{"compound": "gas-phase dissociative electron attachment e⁻ + Ge(NHMe)4 → Ge(NHMe)3⁻ + NHMe", "method": "PBE0-D3(BJ)//ωB97X-D3(BJ)", "remark": "not checked against measurements", "thermochemical threshold energy at 0 K [eV]": 1.76}
{"compound": "tungsten silicide (WSi2)", "space_group": "I4/mmm, tetragonal", "system": "self-supporting film (orientation (110), thickness 1.36 nm), 6 ML, T = 300 K, I ∥ [1-10]", "method": "PBEsol + non-self-consistent spin-orbit coupling on rescaled r2SCAN geometries", "remark": "not checked against measurements", "ballistic conductance per width (Fermi level shifted by -0.2 eV) [G₀/nm]": 6.47, "ballistic conductance per width (Fermi level shifted by -0.1 eV) [G₀/nm]": 6.62, "ballistic conductance per width (Fermi level shifted by +0.1 eV) [G₀/nm]": 7.25, "ballistic conductance per width (Fermi level shifted by +0.2 eV) [G₀/nm]": 7.41}
{"compound": "formation of Si(CH3)2(OC(CF3)(CHC(CF3)(O)))* and CH3* from Si(CH3)3(OC(CF3)(CHC(CF3)(O)))* on the Ir(111) slab", "method": "harmonic transition-state theory on optB88-vdW//rev-vdW-DF2", "remark": "the same calculation in rev-vdW-DF2 missed its lab check on barriers", "log10 of the forward rate constant in s⁻¹ (200 °C)": 0.3, "log10 of the forward rate constant in s⁻¹ (300 °C)": 2.3, "log10 of the forward rate constant in s⁻¹ (400 °C)": 3.7, "log10 of the backward rate constant in s⁻¹ (300 °C, per site at unit coverages)": -4.7, "log10 of the reaction probability per collision from the gas (300 °C)": -0.2}
{"compound": "transfer of the cyclo-CCHCHCHCH ligand from the Mo adatom of Mo(cyclo-CCHCHCHCH)* to the Mo(321) surface", "method": "optB88-vdW//rev-vdW-DF2", "remark": "the same calculation in rev-vdW-DF2 missed its lab check", "activation barrier from the adsorbed reactant [eV]": 0.36}
{"compound": "N on O's site in amorphous Ga-Zn oxide (Ga:Zn = 1:2)", "system": "at an O site originally bonded to Zn at 1.96 Å, Zn at 1.97 Å, Zn at 1.99 Å, Zn at 2.00 Å, Fermi level at the conduction band minimum, against ½N2 and ½O2", "method": "HISS", "remark": "a learned potential made the glass; not checked against measurements, and a related check on crystals missed; one site in one model", "formation energy (charge +1) [eV]": 7.36, "formation energy (charge -1) [eV]": 3.62}
{"compound": "slab model of the orthorhombic Pca21 Hf0.5Zr0.5O2 (101) surface (free-standing, 4 cation layers)", "system": "polar along c, Hf and Zr ordered in alternate layers, positive face carrying 1 extra OH⁻ and negative face 1 extra H⁺ per 37 Å²", "method": "r2SCAN+rVV10", "remark": "not checked against measurements", "mean bond length of O bound to 2 cations (at the polarization's positive face) [Å]": 2.02, "mean Bader charge of O bound to 2 cations (at the polarization's positive face) [e]": -1.28, "mean bond length of O bound to 3 cations (at the polarization's positive face) [Å]": 2.14, "mean Bader charge of O bound to 3 cations (at the polarization's positive face) [e]": -1.32, "mean bond length of OH bound to 1 cation (at the polarization's positive face) [Å]": 1.95, "mean Bader charge of OH bound to 1 cation (at the polarization's positive face) [e]": -0.68}
{"compound": "AlMe3 adsorbed on zinc-blende ZnS(110), with one H2S for each top Zn, a third of them split into SH and H", "system": "adsorbed as the whole molecule, 0.82 per square nanometre", "method": "r2SCAN+rVV10 in VASP", "remark": "not checked against measurements", "adsorption energy (against half a free Al2Me6 molecule) [eV]": -0.41}
{"compound": "B4 Rh8 Zn5", "space_group": "Cmmm, orthorhombic", "system": "r²SCAN geometry, c < a < b setting", "method": "LAK", "ballistic conductance per area (across the (111) plane) [×10¹⁵ S/m²]": 0.518}
{"compound": "clean (0001) face of ruthenium versus the (0001) face of β-Si3N4 carrying 6.0 OH and 6.0 NH groups per square nanometer", "system": "initial uptake of tricarbonyl(trimethylenemethane)ruthenium after the inhibitor bis(dimethylamino)dimethylsilane (100 Pa; a full layer wherever it stays), gas-phase precursor at a pressure of 10 Pa", "method": "transition-state theory on rev-vdW-DF2//r2SCAN+rVV10 (no better than guessing on published processes)", "remark": "this method missed its lab check on sticking probabilities; first steps on ideal surfaces, not a film's selectivity; the limits are for a further step that takes 1 s or no time; the slab has a lower form; this approach missed its lab check on selectivity; uptake on Ru(0001) may be too high; uptake on hydroxylated Si3N4 may be too high", "lower limit of log10 of the uptake rate on Ru(0001) over that on hydroxylated Si3N4 (250 °C)": 1.6, "lower limit of log10 of the uptake rate on Ru(0001) over that on hydroxylated Si3N4 (350 °C)": 1.3, "upper limit of log10 of the uptake rate on Ru(0001) over that on hydroxylated Si3N4 (250 °C)": 4.1, "upper limit of log10 of the uptake rate on Ru(0001) over that on hydroxylated Si3N4 (350 °C)": 4.4}
{"compound": "a-C:H with 36 at.% H (modeled as C96H54)", "system": "reaction C=C + HF → C(F)-CH of one molecule with one C=C bond, at one 1.35 Å bond picked for a low transition state, with the attacked C bonded to 3 C, and the double bond's other C to 3 C at angles of 109° and 115° to the bond", "method": "r2SCAN+rVV10", "remark": "not checked against measurements; the glass is a bond-switching model", "energy of the molecule beside the bond before it reacts (relative to the free gas and the empty glass) [eV]": -0.45}
{"compound": "hydroxyl-covered (0001) face of alpha-Al2O3 bearing 15.3 bridged OH groups per square nanometre", "system": "intact adsorbed ZnCl2, adsorbed at a surface density of 0.73 × 10¹⁴ per cm²", "method": "r2SCAN on r2SCAN+rVV10 geometries", "shift of the vacuum level by the adsorbate (relative to the adsorbate-free surface) [eV]": 1.53}
{"compound": "AlHCl2/Co(0001) adsorption system", "method": "rev-vdW-DF2", "remark": "a bond is so stretched that an adsorbate may be little more than its pieces; some starts fell apart, so it may be short-lived", "zero-point energy change on adsorption [eV]": 0, "net Bader charge on the adsorbate [e]": 0.00, "work function change on adsorption (one adsorbate per 0.85 nm²) [eV]": 0.02, "highest harmonic wavenumber of the adsorbate [cm-1]": 1885}
{"compound": "O vacancy near the SiO2/Si(001) interface (model 2)", "system": "1.4 Å into the Si from interface 1, total charge 0, reaction: Si-Si + H2 → Si-H + H-Si", "method": "DFT (r2SCAN)", "remark": "one path at one site in one model; may include a change elsewhere in the stack; not checked against measurements", "energy of the transition state relative to the neutral site alone and H2 in the gas [eV]": 2.19, "energy of the final state relative to the neutral site alone and H2 in the gas [eV]": 0.40}
{"compound": "gas-phase reaction MoCl5 + Si(OOH)(OSiH3)3 → Mo(OOSi(OSiH3)3)Cl4 + HCl", "system": "second reactant: a molecular model of a hydroperoxide; surface modeled: silica", "method": "transition-state theory with Eckart tunneling on ωB97M-V//ωB97X-D3(BJ)", "remark": "not checked against measurements; another of the model's groups binds in the highest saddle, which may lie too low", "log10 of the rate constant in cm³ molecule⁻¹ s⁻¹ (100 °C, high-pressure limit)": -18.3, "log10 of the rate constant in cm³ molecule⁻¹ s⁻¹ (200 °C, high-pressure limit)": -18.1, "log10 of the rate constant in cm³ molecule⁻¹ s⁻¹ (300 °C, high-pressure limit)": -18.0, "log10 of the rate constant in cm³ molecule⁻¹ s⁻¹ (400 °C, high-pressure limit)": -17.8}
{"compound": "Al-terminated θ-CuAl2(110) with 4.3 Cl atoms per nm², deposited at random and annealed", "system": "mean of 2 samples, cut with its top layer 1.35 Å above the next (Al) layer, termination variant 1, 163 Å² surface cell", "method": "r2SCAN + Boltzmann transport", "remark": "this method missed its lab check on pure metals", "diffuseness 1 - p of electron scattering (share of drift momentum lost, 0 if specular)": 0.702, "added resistivity times thickness per surface of a thick film (averaged over current directions) [μΩ cm nm]": 9.19, "added resistivity times thickness per surface of a thick film (current along [001]) [μΩ cm nm]": 8.77, "added resistivity times thickness per surface of a thick film (current along [1-10]) [μΩ cm nm]": 9.59}
{"compound": "reactant complex (RC) of the protolysis CuCl(g) + HCOOH(g) → Cu(HCOO)(g) + HCl(g)", "system": "singlet state", "method": "ωB97M-V//ωB97X-D3(BJ)", "remark": "not checked against measurements", "enthalpy at 298 K relative to the separated reactants [kJ/mol]": -116.4}
{"compound": "RuF3 adsorbed on Ru(0001)", "method": "RPBE//rev-vdW-DF2", "remark": "the same calculation in rev-vdW-DF2 missed its lab check; some starts fell apart, so it may be short-lived", "adsorption energy (negative if bound) [eV]": -3.20, "formation energy (against Ru(s), HF(g) and H2(g)) [eV]": 0.57}
{"compound": "Au5 K1", "space_group": "P6/mmm, hexagonal", "system": "at the r2SCAN equilibrium geometry", "method": "hybrid DFT (HSE06)", "product ρλ of resistivity and mean free path (constant mean free path, along a) [×10⁻¹⁶ Ω m²]": 21.4, "product ρλ of resistivity and mean free path (constant mean free path, along c) [×10⁻¹⁶ Ω m²]": 12.6, "product ρλ of resistivity and mean free path (constant mean free path, from the conductivity's mean over directions) [×10⁻¹⁶ Ω m²]": 17.4}
{"compound": "Si(111) with one F on each top Si atom", "system": "etch step (*Si)3SiF + CF3(g) → (*Si)2SiF(CF3) + *Si• (CF3• breaking the Si-Si back bond), periodic surface cell, 1.15 nm² in area", "method": "r2SCAN+rVV10", "remark": "not checked against measurements", "adsorption energy before reaction (negative if bound) [eV]": -0.19, "reaction energy (from the separated reactants to the product, at the best site found) [eV]": -0.20}
{"compound": "otherwise H-covered 4H-SiC(000-1) with bilayer steps", "system": "reaction F* + H* → HF(g) (recombinative desorption) at an atom of a step's edge and a top atom bonded to it (Si-F and C-H), 2.62 nm² cell", "method": "transition-state theory on RPBE//r2SCAN+rVV10", "remark": "r2SCAN+rVV10 missed its lab check on barriers; the products lie above the transition state; the saddle may be that of another motion", "log10 of the rate constant of crossing the barrier in s⁻¹ (1100 °C)": 1.3, "log10 of the rate constant of crossing the barrier in s⁻¹ (1350 °C)": 3.3, "log10 of the rate constant of crossing the barrier in s⁻¹ (1600 °C)": 4.8}
{"compound": "α-cristobalite SiO2(101) with 4.9 Q³ silanols/nm²", "system": "Cl atom (in Cl2HOSi; bonded to Si; one of 2 alike) of the adsorbed product of the step O-SiCl3* + H2O → O-SiCl2(OH)* + HCl (earlier: SiCl4 binds at O-H and loses Cl as HCl), adsorbed at a surface density of 0.61 × 10¹⁴ per cm²", "method": "HSE06 ΔSCF on r2SCAN+rVV10 geometries", "remark": "not checked against measurements; the product may have lower forms", "core-level Cl 2p3/2 binding-energy shift (relative to Cl bonded to Si in gaseous SiCl4) [eV]": -0.81}
{"compound": "N_O in amorphous In-Ga oxide (In:Ga = 2:1)", "system": "original O-site coordination: 1 Ga + 3 In at 1.90, 2.14, 2.20 and 2.43 Å, respectively", "method": "HISS", "remark": "a learned potential made the glass; not checked against measurements, and a related check on crystals missed; a single hole may be bound too weakly; one site in one model", "transition level below conduction band (+1/0) [eV]": 1.05, "transition level below conduction band (0/-1) [eV]": 1.06, "transition level above valence band (+1/0) [eV]": 2.35, "transition level above valence band (0/-1) [eV]": 2.34}
{"compound": "gaseous SnMe2Br", "system": "name: bromodimethyltin", "method": "ωB97M-V//ωB97X-D3(BJ)", "remark": "not checked against measurements", "vertical ionization energy [eV]": 7.85, "adiabatic ionization energy [eV]": 6.91, "vertical electron affinity [eV]": 1.65, "adiabatic electron affinity [eV]": 2.37, "anion vertical detachment energy [eV]": 2.80}
{"compound": "iridium monosilicide (IrSi)", "space_group": "Pnma, orthorhombic", "system": "isolated [010] nanowire with a diameter of 0.74 nm, made, periodic Ir5Si5 cell of 10 atoms, current parallel to the wire, at 300 K", "method": "PBEsol + non-self-consistent spin-orbit coupling on rescaled r2SCAN geometries", "remark": "not checked against measurements; functionals differ widely on its moments; its moments gain little, and may vanish with more k-points", "ballistic conductance [G₀]": 3.43, "ballistic conductance per cross-sectional area [×10¹⁵ S/m²]": 0.615, "ratio to the bulk's ballistic conductance per area": 0.905, "ratio to the bulk's conductivity (at the same constant relaxation time)": 0.538}
{"compound": "hydrogen transfer from adsorbed CH3CH2CH3 to the Si-terminated HfSi(210) surface (b < c < a setting) to form adsorbed CH3CH2CH2", "method": "rev-vdW-DF2", "remark": "not checked against measurements", "reaction energy (each species adsorbed separately) [eV]": 0.59}
{"compound": "pyrite-type rhodium diselenide", "system": "at the r2SCAN equilibrium geometry", "method": "PBEsol + Boltzmann transport with a constant relaxation time", "remark": "the same calculation in r2SCAN missed its lab check on Hall coefficients for a constant mean free path", "ordinary weak-field Hall coefficient at 295 K (negative if electron-like) [×10⁻¹⁰ m³/C]": -2.27}
{"compound": "He + Rh system (two neutral atoms in free space)", "system": "most stable electronic state found, E = 0 for the dissociated atoms", "method": "scalar-relativistic LDA", "remark": "not checked against measurements", "interaction energy (0.07 Å apart) [eV]": 10563.3, "interaction energy (0.1 Å apart) [eV]": 6142.1, "interaction energy (0.125 Å apart) [eV]": 4237.6, "interaction energy (0.15 Å apart) [eV]": 3068.8, "interaction energy (0.2 Å apart) [eV]": 1798.0, "interaction energy (0.25 Å apart) [eV]": 1167.1}
{"compound": "polar orthorhombic (Pca21) Hf0.5Zr0.5O2 with Mg on 6.25% of the cation sites and compensating vacancies on 3.12% of the O sites", "system": "(001) film at 0% biaxial strain, one quasi-random Hf15Zr15Mg2O62 cell, single domain, axis 1 the long one and 3 along the polarization as counted from fluorite", "method": "r2SCAN+rVV10", "remark": "not checked against measurements", "elastic constant C44 [GPa]": 74, "elastic constant C55 [GPa]": 77, "elastic constant C66 [GPa]": 103}
{"compound": "bare monoclinic ZrO2(-111) substrate", "system": "ordered monolayer of the thiol C11H24S (R-SH → RS* + H*, R = undecyl, H* on a surface anion), grafting density 4.51 molecules/nm², 2 per simulation cell", "method": "rev-vdW-DF2", "remark": "protons moved, so the layer isn't quite the equation's product", "number of gauche bonds in the tails [per cell]": 0, "mean number of bonds to the surface [per molecule]": 1, "mean bond length from the molecule's S to the surface's Zr [Å]": 2.78}
{"compound": "bare Cu2O(111) surface", "system": "ordered monolayer of the carboxylic acid C13H10O2 (R-COOH → RCOO* + H*, R = biphenyl-4-yl, H* on a surface anion)", "method": "optB88-vdW on rev-vdW-DF2 geometries", "remark": "this kind of calculation missed its lab check; a non-stoichiometric surface may be more stable; at one density or more, not every molecule is bonded to the surface; at one density or more, protons moved, so the layer isn't quite the equation's product; at one density or more, includes a rearrangement of the surface", "packing density with the lowest energy per molecule (out of 3.23 and 4.84) [molecules/nm²]": 3.23}
{"compound": "unimolecular gas-phase decomposition of Co(CO)3(NO) to Co(CO)3 + NO", "method": "PBE0-D3(BJ)//ωB97X-D3(BJ)", "remark": "not checked against measurements", "bond dissociation energy at 0 K [eV]": 1.83}
{"compound": "reduced-density amorphous InGaZnO4 (ρ = 5.53 g cm⁻³)", "system": "Zn atom (bonded to 4 O at 1.94 to 2.09 Å), pristine, quenched model 3", "method": "DFT (r2SCAN)", "remark": "such values missed their lab check; a learned potential made the glass", "quadrupole coupling C_Q of ⁶⁷Zn [MHz]": 20.5, "field-gradient asymmetry η": 0.60}